| Crystal | Space group | System | Method | Remark | γ_surf [J m⁻²] |
|---|---|---|---|---|---|
| TiPdSi (titanium palladium silicide) | Pnma, orthorhombic | (001) slab, 3.7 Å film | PBEsol | - | 2.3 |
| HgGeSb2 (110) surface | I-42d, tetragonal | 11.2 Å film | PBEsol | - | 0.4 |
| intermetallic Y4ZnAl3 (110) surface | P4/mmm, tetragonal | 7.5 Å film | r2SCAN+SOC | - | 1.2 |
| intermetallic LaIrSn (10-10) surface | P-62m, hexagonal | 12.9 Å film | SG4 | doubtful: it includes the strain energy of another functional's geometry | 1.3 |